First-principles data

compound, space group, system, theory, remark, result
Zr-for-Hf substitution at the (100)-plane 180° ferroelectric domain wall in o-phase (Pca2_1) HfO2, -, "tetragonal mode in phase across the wall, in-register polar layers, 0 charge state, defect position (0.5, 0, 0.5) in nonpolar parent cell units, one defect every 51 Å² of wall, non-crossing wall motion (O within its cation tetrahedron)", r²SCAN+rVV10, not checked against measurements; depends on the cell's width, pristine-wall migration barrier for the same area of wall 0.308 eV
amorphous InGaZnO4 generated with a cooling rate of 3 K/ps, -, "Ga atom (neighbours O at 1.90, 1.93, 1.94, 1.98 and 1.98 Å; H at 2.11 Å; nearest metal Ga at 2.98 Å; 2.11 Å from the defect) at interstitial H (charge 0; as H on metal; nearest metals Zn at 1.7 Å, Ga at 2.1 Å, Ga at 2.6 Å, In at 2.9 Å and In at 3.3 Å)", r2SCAN meta-GGA, a learned potential made the glass; the structure isn't a minimum in HSE06; this form is never the stable one in HSE06, s-channel spin population in the atom's projector augmented-wave sphere -0.004 electrons; p component of the local spin magnetization in the PAW sphere -0.001 electrons; spin-up minus spin-down d occupation in the atom's PAW sphere 0.009 electrons
zirconium silicate, "I41/amd, #141", "v_Si, charge -1, spin 1/2, about C1 symmetry, nucleus: Zr with 8 O at 2.10 to 2.28 Å, 3.1 Å from the atom with the most spin", PBEsol on HSE06 geometries, the state is in doubt; the isotropic part is numerically unsure by about 3 MHz; the isotropic part lacks core polarization, ⁹¹Zr Fermi contact term A_iso 3.56 MHz
"F-covered monoclinic ZrO2(-111), 18.0 F atoms/nm²", -, "reaction Zr* + 4 F* + NH3(g) → Zr vacancy + ZrF4(NH3)(g) at a top Zr atom (originally bonded to already come out onto the surface, 6.4 Å from its site, and has 6 F), after surface restructuring, in a cell of 1.33 nm²", HSE06-D3(BJ)//r²SCAN+rVV10, "not checked against measurements; the surface has many rebuilt forms, and lower ones may exist; the surface is metastable, as it has a lower form", overall energy of reaction per atom etched 1.46 eV